Simulation summary

## H_i defect in amorphous In-Ga-Zn oxide, cation ratio In:Ga:Zn = 2:2:1, S6 (168-atom structural model)
HSE06 (relaxed in HSE06) + transition-state theory with r2SCAN prefactors results
remark: a learned potential made the glass; the activation energy is too high, to judge by measurements; corrected for the glass's own relaxation
effective activation energy of defect diffusion, charge state +1, 100 to 400 °C: 1.27 eV
common logarithm of the pre-exponential diffusion constant D₀ in cm² s⁻¹, charge state +1, 100 to 400 °C: -1.4

## Cu4Hf3Si2 (space group #189), structure optimized with r2SCAN
PBEsol results
resistivity–mean free path product for transport along a, constant-λ approximation: 27.8 ×10⁻¹⁶ Ω m²
product of bulk resistivity and electron mean free path for current along c, with constant mean free path: 27.6 ×10⁻¹⁶ Ω m²
ρλ product (constant mean free path, from the direction-averaged conductivity): 27.7 ×10⁻¹⁶ Ω m²

## amorphous-phase HfF4, reaction Hf(hfac)* + F* + Hhfac(g) → Hf(hfac)2* + HF(g) at a top Hf atom (originally bonded to 6 F), cell area 1.39 nm²
HSE06-D3(BJ)//r2SCAN+rVV10 results
remark: not checked against measurements; a state may be metastable; one site of one small amorphous model
ligand uptake energy (negative = exothermic): 0.04 eV

## a-InGaZnO (In:Ga:Zn = 4:1:1), In atom (neighbours O at 2.03, 2.19, 2.24, 2.31 and 2.39 Å; nearest metal Ga at 3.26 Å; 1.79 Å from the defect) at an O vacancy holding one H (charge 0; as H on metal; the missing O was bonded to 3 In and 1 Ga; nearest metals In at 1.8 Å, In at 1.9 Å, In at 2.5 Å, In at 3.3 Å and In at 3.4 Å)
r2SCAN results
remark: not checked against measurements; a learned potential made the glass; it may ionize in a larger cell; this method's Ga and In couplings were 30 to 70% too small in two measured radicals; the isotropic part lacks core polarization; this form is never the stable one in HSE06
isotropic part of the ¹¹⁵In hyperfine tensor: 1588 MHz
principal ¹¹⁵In hyperfine coupling constant of least magnitude: 1541 MHz
principal value of A(¹¹⁵In) with the second-largest magnitude: 1546 MHz
strongest principal hyperfine coupling to the indium-115 nucleus: 1677 MHz

## Cd-doped layered hexagonal ZnO (41.7% of cation sites, layers held flat), zero stress, one Zn28Cd20O48 special quasirandom structure (SQS)
r2SCAN+rVV10 results
remark: not checked against measurements
a lattice parameter: 3.584 angstrom
c-axis lattice constant: 4.600 angstrom

## dissociative electron capture by gaseous AlH2(SH) to give AlH(SH) + H⁻
r2SCAN-D4//ωB97X-D3(BJ) results
remark: not checked against measurements
thermodynamic energy threshold E_thr at 0 K: 2.70 eV

## gas-phase fragmentation reaction [TaO(NH2)3]⁺ → [NH2]⁺ + TaO(NH2)2
ωB97M-V//ωB97X-D3(BJ) results
remark: not checked against measurements
dissociation energy at 0 K: 6.55 eV

## W-doped SnO2 (P42/mnm, 4.17% of Sn sites substituted, 1.1×10²¹ cm⁻³), neutral dopants in a periodic supercell, undoped r2SCAN lattice parameters, without SOC
r2SCAN results
remark: the same calculation in HSE06 missed its lab check; the band is ill-defined, so it's taken as rigid; dopant states pin the Fermi level, so the carrier count is an estimate
Fermi energy measured from the top of the valence band: 3.040 eV
blue shift of the absorption edge: 1.414 eV

## post-reactive complex in the gas-phase abstraction reaction of WOCl4 with SiH3 to give WOCl3 and SiH3Cl, spin doublet
PBE0-D3(BJ)//ωB97X-D3(BJ) results
remark: not checked against measurements; strong spin-orbit coupling is left out
relative enthalpy at 298 K (vs. separated reactants): -197.2 kJ/mol

## near-interface O vacancy in Al2O3/Al0.25Ga0.75N(0001), interface 1 between Al0.25Ga0.75N (Ga face, (0001)) and amorphous Al2O3, 2.7 Å into the Al2O3, 4 Al nearest neighbours
HSE06 results
remark: one site in one model; includes a wider rearrangement of the stack; not converged with the cell's size; a lower structure may be missing; this method missed its lab check
trap energy ET − EV for the +2/0 transition, with respect to the Al0.25Ga0.75N valence band: 3.39 eV
CTL (+2/0) depth below the Al0.25Ga0.75N CBM: 0.32 eV
(+2/0) charge transition level above the VBM of amorphous Al2O3: 3.83 eV
E_CBM(a-Al2O3) − ε(+2/0): 1.61 eV

## Be-doped rock-salt MgO (4 Be replacing Mg in 16 formula units), lowest arrangement found, stress-free, space group Pmn21
r2SCAN+rVV10 results
remark: not checked against measurements
⟨Be–X⟩ bond length: 1.572 angstrom
length of the shortest bond to any beryllium atom: 1.572 angstrom
effective coordination number (ECoN) of Be: 3
maximum displacement of beryllium atoms from their ideal sites: 0.72 angstrom
⟨Mg–X⟩ bond length: 2.090 angstrom
length of the shortest bond to any magnesium atom: 2.049 angstrom

## low-density a-InGaZnO4 model with ρ = 5.53 g·cm⁻³, 96 O atoms, sample 3, generated by quenching, no defect introduced
r2SCAN results
remark: not checked against measurements; a learned potential made the glass
O 1s XPS binding energy shift from the all-O average (initial-state approximation, mean of the 7 sites bonded to 2 Ga and 1 Zn): -0.05 eV
O 1s XPS binding energy shift from the all-O average (initial-state approximation, mean of the 3 sites bonded to 2 Ga and 2 Zn): 0.24 eV
O 1s XPS binding energy shift from the all-O average (initial-state approximation, mean of the 8 sites bonded to 1 Ga and 2 Zn): -0.28 eV
O 1s XPS binding energy shift from the all-O average (initial-state approximation, mean of the 3 sites bonded to 1 Ga and 3 Zn): 0.49 eV
O 1s XPS binding energy shift from the all-O average (initial-state approximation, mean of the 6 sites bonded to 2 In and 1 Ga): 0.00 eV
average initial-state O 1s binding energy shift of the 3 atoms coordinated by 2 In, 1 Ga and 1 Zn relative to the overall O average: 0.06 eV